Computed values

As measured, CaSO4 (P6222) has a density of 2.61 g/cm³ (γ). As measured, CaSO4 (Cmcm) has a cohesive energy of 2887.8 kJ/mol (298 K, standard enthalpy of atomisation). We ran r2SCAN+rVV10 on CaSO<sub>4</sub> (P6<sub>2</sub>22) and found that its density is 2.59 g/cm³, its E<sub>hull</sub> (compound itself excluded from the hull) is 26 meV atom⁻¹ and its atomisation energy per atom is 5.20 eV per atom. When LiCaYMoO<sub>6</sub> (Pc) is calculated with DFT (r2SCAN), the density is 4.75 g/cm³, the E<sub>hull</sub> (compound itself excluded from the hull) is 44 meV atom⁻¹ and the atomisation energy per atom is 5.94 eV per atom. We ran r2SCAN+rVV10 on Pb<sub>4</sub>Bi<sub>5</sub>Te<sub>5</sub> (Imm2) and found that its density is 8.66 g/cm³, its E<sub>hull</sub> (compound itself excluded from the hull) is 56 meV atom⁻¹, its atomisation energy per atom is 2.95 eV per atom and its DOS at E<sub>F</sub> is 0.19 per eV per atom. When AuHf<sub>15</sub>Ti<sub>7</sub>NbO<sub>48</sub> (Cmm2) is calculated with DFT (r2SCAN), the density is 7.86 g/cm³, the E<sub>hull</sub> (compound itself excluded from the hull) is 71 meV atom⁻¹ and the atomisation energy per atom is 7.23 eV per atom. We ran DFT (r2SCAN) on Pt5Ga3 (Cmmm) and found that its density is 16.53 g/cm³, its E<sub>hull</sub> (compound itself excluded from the hull) is 23 meV atom⁻¹, its atomisation energy per atom is 5.20 eV per atom and its DOS at E<sub>F</sub> is 0.32 per eV per atom. We ran DFT (r2SCAN) on Cs<sub>11</sub>Sb<sub>3</sub>O<sub>13</sub> (Pm) and found that its density is 4.25 g/cm³, its E<sub>hull</sub> (compound itself excluded from the hull) is 49 meV atom⁻¹ and its atomisation energy per atom is 3.52 eV per atom. We ran DFT (r2SCAN) on MnIrSi<sub>2</sub> (Fm-3m) and found that its density is 10.67 g/cm³, its E<sub>hull</sub> (compound itself excluded from the hull) is 210 meV atom⁻¹, its atomisation energy per atom is 5.30 eV per atom and its DOS at E<sub>F</sub> is 0.13 per eV per atom. We ran DFT (r2SCAN) on Cu<sub>4</sub>Mg<sub>7</sub>PtAl<sub>4</sub>Se<sub>16</sub> (P-4) and found that its density is 4.36 g/cm³, its E<sub>hull</sub> (compound itself excluded from the hull) is 81 meV atom⁻¹ and its atomisation energy per atom is 3.72 eV per atom. When SnTe (Fm-3m) is measured, the density is 6.48 g/cm³ and the cohesive energy is 568 kJ/mol (heats of formation). When SnTe (Pnma) is calculated with r2SCAN+rVV10, the density is 6.35 g/cm³, the E<sub>hull</sub> (compound itself excluded from the hull) is 13 meV atom⁻¹ and the atomisation energy per atom is 3.26 eV per atom. When Sr20Ge11 (Amm2) is calculated with DFT (r2SCAN), the density is 4.04 g/cm³, the E<sub>hull</sub> (compound itself excluded from the hull) is 36 meV atom⁻¹, the atomisation energy per atom is 3.16 eV per atom and the DOS at E<sub>F</sub> is 0.22 per eV per atom. We ran DFT (r2SCAN) on Ba<sub>2</sub>SrTa<sub>2</sub>O<sub>5</sub>N<sub>2</sub> (I4/mmm) and found that its density is 7.62 g/cm³, its E<sub>hull</sub> (compound itself excluded from the hull) is 82 meV atom⁻¹ and its atomisation energy per atom is 6.44 eV per atom. When Sb (R-3m) is measured, the density is 6.62 g/cm³ (as-cast) and the cohesive energy is 63.2 kcal/mol, or 2.74 eV per atom (enthalpy of atomization). When rhombohedral Sb (R-3m) is calculated with r2SCAN+rVV10, the density is 6.59 g/cm³, the atomisation energy per atom is 2.80 eV per atom and the DOS at E<sub>F</sub> is 0.074 per eV per atom.